| compound | symmetry | theory | formation energy [eV per atom] |
|---|---|---|---|
| Rb2Al2Sb2O7 | P-3m1 | r2SCAN+rVV10 | -2.37 |